First-principles data

Formula, Case, Functional, Remark, Initial-state O 1s core-level binding energy shift relative to the O average in the defect-free film [eV], Initial-state O 1s core-level binding energy shift relative to the same atom in the defect-free structure [eV]
"a-InGaZnO₄ (low density, 4.75 g/cc)", "O atom (bonded to 1 Ga and 2 Zn; 3.84 Å from the defect) at interstitial H (charge +1; as a hydroxyl; nearest metals Ga at 2.4 Å, Ga at 2.6 Å, Zn at 2.7 Å, Zn at 2.9 Å and In at 3.2 Å)", r²SCAN, "not checked against measurements; a learned potential made the glass; without the cell's charged background, about 0.2 eV higher per unit of positive charge; with the core hole its sign may differ", -0.10, 0.26